Computed values

Task: estimate the optB88-vdW result for a (110)-oriented surface of cubic potassium antimonide (11.6 Å film) (remark: doubtful: it includes the strain energy of another functional's geometry).
Answer: surface energy 0.40 J/m²